r2SCAN+rVV10 gives the reaction Ga(hfac)2* + F* + Hhfac(g) → Ga(hfac)3* + HF(g) at a top Ga atom (originally bonded to 3 N and 3 F) on 3/4-ML F-covered GaN(0001) (ML = one F per top Ga) (periodic surface cell, 1.40 nm² in area) (remark: not checked against measurements; a state may be metastable; crowded by its periodic images; the polar slab has an unscreened field) a reaction energy for uptake of the ligand of -0.80 eV. r2SCAN+rVV10 gives the reaction Al(CF3COO)* + F* + CF3COOH(g) → Al(CF3COO)2* + HF(g) at a top Al atom (originally bonded to 3 O and 3 F) on fluorinated alpha-Al2O3(0001), 15.3 F/nm² (periodic surface cell, 1.37 nm² in area) (remark: not checked against measurements; a state may be metastable) a reaction energy for uptake of the ligand of 0.93 eV. r2SCAN+rVV10 gives the reaction Sn* + F* + SiI4(g) → SnI* + SiFI3(g) at a top Sn atom (originally bonded to 5 O and 1 F) on fluorinated rutile SnO2(110), with 9.3 F per nm² (1.29 nm² cell) (remark: not checked against measurements; sensitive to the slab's thickness) a reaction energy for uptake of the ligand of -1.01 eV. r2SCAN+rVV10 predicts that the reaction Sr* + PMe3(g) → Sr(PMe3)* at a top Sr atom (originally bonded to 7 F) on SrF2(111) (1.29 nm² cell) (remark: not checked against measurements) has a reaction energy for uptake of the ligand of -0.54 eV. r2SCAN+rVV10 predicts that the reaction Y* + CH3SH(g) → Y(SCH3)* + H* (on O) at a top Y atom (originally bonded to 5 O) on bare bixbyite Y2O3(111) surface (periodic surface cell, 1.94 nm² in area) (remark: not checked against measurements; a state may be metastable) has a reaction energy for uptake of the ligand of -2.04 eV. r2SCAN+rVV10 predicts that the reaction Ni* + F* + H2(g) → NiH* + HF(g) at a top Ni atom (originally bonded to 5 F) on (110) NiF2 (periodic surface cell, 1.20 nm² in area) (remark: not checked against measurements) has a reaction energy for uptake of the ligand of 1.13 eV. r2SCAN+rVV10 predicts that the reaction ZrH3* + F* + H2(g) → ZrH4* + HF(g) at a top Zr atom (originally bonded to 6 F) on β-ZrF4 (-111) surface (periodic surface cell, 1.80 nm² in area) (remark: not checked against measurements) has a reaction energy for uptake of the ligand of 1.51 eV. rev-vdW-DF2//r2SCAN+rVV10 predicts that the reaction Ba* + F* + Ga(NMe2)3(g) → Ba(NMe2)* + GaF(NMe2)2(g) at a top Ba atom (originally bonded to 7 F) on (111) BaF2 (periodic surface cell, 1.48 nm² in area) (remark: not checked against measurements) has a reaction energy for uptake of the ligand of 1.50 eV. RPBE//r2SCAN+rVV10 predicts that the reaction Fe(CH3)2* + F* + CH4(g) → Fe(CH3)3* + HF(g) at a top Fe atom (originally bonded to 5 F) on 5-coordinated surface site of FeF3 (01-12) (periodic surface cell, 1.33 nm² in area) (remark: not checked against measurements; a state may be metastable; its electronic state is in doubt) has a reaction energy for uptake of the ligand of 0.43 eV. r2SCAN+rVV10 predicts that the reaction Si(HCOO)3* + HCOOH(g) → Si(HCOO)4* + H* (on O) at a top Si atom (originally bonded to 4 O) on amorphous SiO2 with 1.4 free OH groups per square nanometre (periodic surface cell, 1.45 nm² in area) (remark: not checked against measurements; a state is an ion pair, not a neutral adsorbed molecule; a state may be metastable; another Si also takes a fifth neighbour, which the equation doesn't show; one patch of a glass that a learned potential made; the site is in a strained three-membered ring; the surface is metastable, as it has a lower form) has a reaction energy for uptake of the ligand of -1.00 eV. RPBE//r2SCAN+rVV10 predicts that the reaction Li* + F* + CH3COOH(g) → Li(CH3COO)* + HF(g) at a top Li atom (originally bonded to 5 F) on (100) LiF (periodic surface cell, 1.18 nm² in area) (remark: not checked against measurements) has a reaction energy for uptake of the ligand of 0.95 eV. rev-vdW-DF2//r2SCAN+rVV10 gives the reaction ScI2* + F* + HI(g) → ScI3* + HF(g) at a top Sc atom (originally bonded to 6 F) on six-coordinated surface site of ScF3(100) (periodic surface cell, 1.62 nm² in area) (remark: not checked against measurements; a state may be metastable) a reaction energy for uptake of the ligand of 1.07 eV. ωB97M-V//r2SCAN+rVV10 predicts that the reaction Cu(PEt3)* + PEt3(g) → Cu(PEt3)2* at a top Cu atom (originally bonded to 3 Cl) on (110) CuCl (periodic surface cell, 1.60 nm² in area) (remark: not checked against measurements; the whole slab distorted, so it may not be the real surface) has a reaction energy for uptake of the ligand of -1.29 eV. ωB97M-V//r2SCAN+rVV10 gives the reaction La(CH3COO)* + Cl* + CH3COOH(g) → La(CH3COO)2* + HCl(g) at a top La atom (originally bonded to 8 Cl) on (10-10) LaCl3 (periodic surface cell, 1.96 nm² in area) (remark: not checked against measurements) a reaction energy for uptake of the ligand of -0.21 eV. HSE06-D3(BJ)//r2SCAN+rVV10 predicts that the reaction Zr(OiPr)3* + iPrOH(g) → Zr(OiPr)4* + H* (on O) at a top Zr atom (originally bonded to 6 O) on bare monoclinic ZrO2(-111) (1.33 nm² cell) (remark: not checked against measurements; a state may be metastable; crowded by its periodic images; the last uptake includes an O atom's return to its site) has a reaction energy for uptake of the ligand of -0.90 eV. ωB97M-V//r2SCAN+rVV10 predicts that the reaction Al* + F* + Hacac(g) → Al(acac)* + HF(g) at a top Al atom (originally bonded to 6 F) on α-AlF3(01-12) at its sixfold-coordinated site (periodic surface cell, 1.92 nm² in area) (remark: not checked against measurements) has a reaction energy for uptake of the ligand of -1.33 eV. rev-vdW-DF2//r2SCAN+rVV10 gives the reaction Sn* + N2H4(g) → Sn(N2H4)* at a top Sn atom (originally bonded to 6 F) on SnF4(001) (1.65 nm² cell) (remark: not checked against measurements) a reaction energy for uptake of the ligand of -1.90 eV. ωB97M-V//r2SCAN+rVV10 gives the reaction Zn(acac)* + F* + Sn(acac)2(g) → Zn(acac)2* + SnF(acac)(g) at a top Zn atom (originally bonded to 5 F) on (101) ZnF2 (periodic surface cell, 1.32 nm² in area) (remark: not checked against measurements; a state may be metastable) a reaction energy for uptake of the ligand of -0.44 eV. RPBE//r2SCAN+rVV10 gives the reaction Ca(NMe2)* + F* + HNMe2(g) → Ca(NMe2)2* + HF(g) at a top Ca atom (originally bonded to 7 F) on (111) CaF2 (periodic surface cell, 1.52 nm² in area) (remark: not checked against measurements; a state may be metastable) a reaction energy for uptake of the ligand of 2.75 eV. r2SCAN+rVV10 gives the reaction Pb* + F* + Ga(NMe2)3(g) → Pb(NMe2)* + GaF(NMe2)2(g) at a top Pb atom (originally bonded to 7 F) on β-PbF2 (111) surface (periodic surface cell, 1.35 nm² in area) (remark: not checked against measurements; may include a rearrangement of the surface) a reaction energy for uptake of the ligand of 0.76 eV. r2SCAN+rVV10 gives the reaction GaCl3(NMe3)* + NMe3(g) → GaCl3(NMe3)2* at a top Ga atom (originally bonded to 3 O) on bare beta-Ga2O3(010) (periodic surface cell, 1.37 nm² in area) (remark: not checked against measurements; a state may be metastable; the surface is metastable, as it has a lower form) a reaction energy for uptake of the ligand of -0.20 eV. RPBE//r2SCAN+rVV10 gives the reaction Ga(Me2amd)* + F* + H(Me2amd)(g) → Ga(Me2amd)2* + HF(g) (Me2amd = N,N'-dimethylacetamidinate) at a top Ga atom (originally bonded to 5 F) on GaF3 in the amorphous phase (periodic surface cell, 1.39 nm² in area) (remark: not checked against measurements; one site of one small amorphous model) a reaction energy for uptake of the ligand of 1.24 eV. HSE06-D3(BJ)//r2SCAN+rVV10 predicts that the reaction Zn(OH)* + Cl* + H2O(g) → Zn(OH)2* + HCl(g) at a top Zn atom (originally bonded to 4 Cl) on δ-ZnCl2 (100) slab (periodic surface cell, 1.82 nm² in area) (remark: not checked against measurements; a state may be metastable) has a reaction energy for uptake of the ligand of 0.55 eV. RPBE//r2SCAN+rVV10 predicts that the reaction Hf(PMe3)* + PMe3(g) → Hf(PMe3)2* at a top Hf atom (originally bonded to 6 F) on amorphous HfOF2 (1.39 nm² cell) (remark: not checked against measurements; a state may be metastable; one site of one small amorphous model) has a reaction energy for uptake of the ligand of 0.66 eV. HSE06-D3(BJ)//r2SCAN+rVV10 gives the reaction Pd(NMe3)* + NMe3(g) → Pd(NMe3)2* at a top Pd atom (originally bonded to 4 Cl) on α-PdCl2(110) (1.55 nm² cell) (remark: not checked against measurements; a state may be metastable) a reaction energy for uptake of the ligand of -0.42 eV. HSE06-D3(BJ)//r2SCAN+rVV10 predicts that the reaction Mg* + CH3CN(g) → Mg(CH3CN)* at a top Mg atom (originally bonded to 5 F) on (110) MgF2 (periodic surface cell, 1.58 nm² in area) (remark: not checked against measurements) has a reaction energy for uptake of the ligand of -1.21 eV. HSE06-D3(BJ)//r2SCAN+rVV10 gives the reaction Cd* + NH3(g) → Cd(NH3)* at a top Cd atom (originally bonded to 7 F) on (111) CdF2 (periodic surface cell, 1.50 nm² in area) (remark: not checked against measurements) a reaction energy for uptake of the ligand of -1.06 eV. r2SCAN+rVV10 gives the reaction Ti(dmae)* + Hdmae(g) → Ti(dmae)2* + H* (on O) (dmae = 2-dimethylaminoethoxide) at a top Ti atom (originally bonded to 5 O) on bare anatase TiO2(101) surface (periodic surface cell, 1.55 nm² in area) (remark: not checked against measurements; crowded by its periodic images) a reaction energy for uptake of the ligand of -1.52 eV. rev-vdW-DF2//r2SCAN+rVV10 gives the reaction Fe* + pyridine(g) → Fe(py)* (py = pyridine) at a top Fe atom (originally bonded to 5 Cl) on (10-14) FeCl2 (periodic surface cell, 1.50 nm² in area) (remark: not checked against measurements; its electronic state is in doubt) a reaction energy for uptake of the ligand of -1.11 eV. HSE06-D3(BJ)//r2SCAN+rVV10 predicts that the reaction CrCl2* + F* + SiCl4(g) → CrCl3* + SiFCl3(g) at a top Cr atom (originally bonded to 5 F) on CrF3(01-12) at its fivefold site (1.27 nm² cell) (remark: not checked against measurements; a state may be metastable) has a reaction energy for uptake of the ligand of 0.82 eV. RPBE//r2SCAN+rVV10 predicts that the reaction Co* + NMe3(g) → Co(NMe3)* at the added Co atom (originally bonded to 4 Cl) on (10-14) surface of CoCl2 with one extra CoCl2 unit (periodic surface cell, 1.49 nm² in area) (remark: not checked against measurements; its electronic state is in doubt) has a reaction energy for uptake of the ligand of -1.01 eV. RPBE//r2SCAN+rVV10 gives the reaction Ni* + CO(g) → Ni(CO)* at the added Ni atom (originally bonded to 3 Ni) on Ni(111) carrying one adatom (periodic surface cell, 1.30 nm² in area) (remark: not checked against measurements) a reaction energy for uptake of the ligand of -1.14 eV.